Simulation summary

Ba<sub>4</sub>As<sub>2</sub>S (No. 227)
functional: HSE06 hybrid DFT
theoretical bandgap: 1.5 eV

Mo<sub>3</sub>C (No. 62)
functional: HISS
theoretical bandgap: 0.0 eV

Ta2MoSi2C5 (P3m1), P3m1 order with 43% unlike pairs
functional: DFT (PBEsol)
theoretical bandgap: 0.0 eV

Hg2Mg4S3Se3 (P3m1)
functional: r2SCANh
theoretical bandgap: 1.8 eV

Sc4SiPS2 (Fmmm)
functional: r2SCAN meta-GGA
theoretical bandgap: 0.0 eV

Ag<sub>2</sub>ZnSiS<sub>2</sub>Te<sub>2</sub> (No. 6)
functional: SG4
theoretical bandgap: 0.0 eV

Y2S2Se (C2/m)
functional: HSE03
theoretical bandgap: 2.0 eV

Zr2PdLi3Al2 (P3m1)
functional: HSEsol
theoretical bandgap: 0.0 eV

Co2Ag2Cu3 (R3m), at 9 GPa
functional: DFT-LDA
theoretical bandgap: 0.0 eV

RhNiPt<sub>2</sub>Al<sub>4</sub> (No. 44), uniaxially strained by -2.4% along [010]
functional: r2SCAN meta-GGA
theoretical bandgap: 0.0 eV

Mg<sub>2</sub>CdI<sub>6</sub> (No. 12), under 2 GPa pressure
functional: DSH
theoretical bandgap: 4.1 eV

Ta5C3P2 (R-3m)
functional: HSE06 hybrid DFT
theoretical bandgap: 0.0 eV